First-principles data

LaHg3Al (space group I4mm), -0.5% biaxial strain in the (001) plane; r²SCAN; ε_⊥ (normal to the (001) plane) 0.526 %
Al2CO (space group P-4m2), -2% biaxial strain in the (001) plane; r²SCAN; ε_⊥ (normal to the (001) plane) 2.761 %
V2ScYO8 (space group I-4), ε_biax = +1.5% in the (001) plane; r²SCAN; ε_⊥ (normal to the (001) plane) -1.383 %
chalcopyrite ZnSiP2 (space group I-42d), ε_biax = +1% in the (001) plane; r²SCAN; ε_⊥ (normal to the (001) plane) -0.913 %